When an In atom (bonded to 5 O; 3.19 Å from the defect) (the lower in shift of 2 such) at interstitial H (charge +1; as a hydroxyl; nearest metals In at 2.5 Å, In at 2.6 Å, In at 2.7 Å, In at 2.8 Å and In at 3.2 Å) in amorphous ternary oxide containing indium and zinc in a mole ratio of 5 to 1 is calculated with DFT (r2SCAN) (remark: not checked against measurements; a learned potential made the glass; without the cell's charged background, about 0.2 eV higher per unit of positive charge; with the core hole its sign may differ), the initial-state In 1s core-level shift (CLS) from the mean In binding energy in the defect-free film is -0.01 eV and the initial-state In 1s core-level binding energy shift relative to the same atom in the defect-free structure is -0.02 eV.
We ran DFT (r2SCAN) on an In atom (bonded to 6 O; 3.64 Å from the defect) at an O vacancy holding one H (charge -1; as H on metal; the missing O was bonded to 4 Zn; nearest metals Zn at 1.9 Å, Zn at 1.9 Å, Zn at 2.0 Å, Zn at 2.5 Å and In at 3.0 Å) in amorphous ternary oxide containing indium and zinc in a mole ratio of 1 to 5 (remark: not checked against measurements; a learned potential made the glass; it may ionize in a larger cell; metals trap two of the electrons, and in HSE06 such forms are almost never as stable as charge +1; without the cell's charged background, about 0.2 eV higher per unit of positive charge; with the core hole its sign may differ) and found that its initial-state In 1s core-level shift (CLS) from the mean In binding energy in the defect-free film is -0.51 eV and its initial-state In 1s core-level binding energy shift relative to the same atom in the defect-free structure is -0.23 eV.
We ran DFT (r2SCAN) on an In atom (bonded to 4 O; 3.70 Å from the defect) at an O vacancy (charge +2; the missing O was bonded to 2 In and 2 Zn; nearest metals Zn at 2.2 Å, In at 2.5 Å, Zn at 2.6 Å, In at 2.7 Å and Zn at 3.6 Å) in amorphous In-Ga-Zn oxide (In:Ga:Zn = 3:1:1) (remark: not checked against measurements; a learned potential made the glass; without the cell's charged background, about 0.2 eV higher per unit of positive charge; with the core hole its sign may differ) and found that its initial-state In 1s core-level shift (CLS) from the mean In binding energy in the defect-free film is 0.06 eV and its initial-state In 1s core-level binding energy shift relative to the same atom in the defect-free structure is 0.01 eV.
When an In atom (bonded to 6 O; to 5 O without the defect; 2.88 Å from the defect) at interstitial H (charge -1; as a hydroxyl; nearest metals In at 2.6 Å, In at 2.7 Å, In at 2.7 Å, In at 2.7 Å and In at 2.9 Å) in amorphous In2O3 (a-In2O3) is calculated with DFT (r2SCAN) (remark: not checked against measurements; a learned potential made the glass; it may ionize in a larger cell; metals trap two of the electrons, and in HSE06 such forms are almost never as stable as charge +1; without the cell's charged background, about 0.2 eV higher per unit of positive charge; with the core hole its sign may differ), the initial-state In 1s core-level shift (CLS) from the mean In binding energy in the defect-free film is 0.06 eV and the initial-state In 1s core-level binding energy shift relative to the same atom in the defect-free structure is 0.02 eV.
We ran DFT (r2SCAN) on an In atom (bonded to 5 O; to 6 O without the defect; 2.77 Å from the defect) at an O vacancy (charge +2; the missing O was bonded to 3 In and 1 Ga; nearest metals Ga at 2.2 Å, In at 2.3 Å, In at 2.8 Å and Ga at 3.9 Å) in amorphous InGaZnO_x (In/Ga/Zn molar ratio 10/1/1) (remark: not checked against measurements; a learned potential made the glass; includes a lasting rearrangement of the glass; without the cell's charged background, about 0.2 eV higher per unit of positive charge; with the core hole its sign may differ) and found that its initial-state In 1s core-level shift (CLS) from the mean In binding energy in the defect-free film is 0.02 eV and its initial-state In 1s core-level binding energy shift relative to the same atom in the defect-free structure is -0.19 eV.
We ran DFT (r2SCAN) on an In atom (bonded to 5 O; to 6 O without the defect; 2.38 Å from the defect) at an O vacancy holding one H (charge -1; as H on metal; the missing O was bonded to 1 In, 1 Ga and 2 Zn; nearest metals Ga at 1.8 Å, Zn at 1.8 Å, In at 2.4 Å, Zn at 2.4 Å and Ga at 2.6 Å) in amorphous In-Ga-Zn oxide (In:Ga:Zn = 3:2:1) (remark: not checked against measurements; a learned potential made the glass; it may ionize in a larger cell; metals trap two of the electrons, and in HSE06 such forms are almost never as stable as charge +1; without the cell's charged background, about 0.2 eV higher per unit of positive charge; with the core hole its sign may differ) and found that its initial-state In 1s core-level shift (CLS) from the mean In binding energy in the defect-free film is 0.10 eV and its initial-state In 1s core-level binding energy shift relative to the same atom in the defect-free structure is 0.40 eV.
We ran DFT (r2SCAN) on an In atom (bonded to 4 O; to 5 O without the defect; 2.48 Å from the defect) at an O vacancy holding two H (charge +2; as one H on metal and a hydroxyl; the missing O was bonded to 4 In; nearest metals In at 2.1 Å, In at 2.3 Å, In at 2.5 Å, In at 2.6 Å and Ga at 3.3 Å) in amorphous In-Ga-Zn oxide (In:Ga:Zn = 4:1:1) (remark: not checked against measurements; a learned potential made the glass; without the cell's charged background, about 0.2 eV higher per unit of positive charge; with the core hole its sign may differ) and found that its initial-state In 1s core-level shift (CLS) from the mean In binding energy in the defect-free film is 0.83 eV and its initial-state In 1s core-level binding energy shift relative to the same atom in the defect-free structure is 0.58 eV.
We ran DFT (r2SCAN) on an In atom (neighbours O at 2.10, 2.10, 2.22, 2.34 and 2.43 Å; H at 1.82 Å; nearest metal In at 3.23 Å; 1.82 Å from the defect) at interstitial H (charge -1; as H on metal; nearest metals In at 1.8 Å, In at 1.9 Å, Ga at 2.8 Å, In at 3.1 Å and In at 3.4 Å) in amorphous ternary oxide containing indium and gallium in a mole ratio of 3 to 1 (remark: not checked against measurements; a learned potential made the glass; usually not the lowest form at this charge; without the cell's charged background, about 0.2 eV higher per unit of positive charge; with the core hole its sign may differ) and found that its initial-state In 1s core-level shift (CLS) from the mean In binding energy in the defect-free film is 0.10 eV and its initial-state In 1s core-level binding energy shift relative to the same atom in the defect-free structure is -0.03 eV.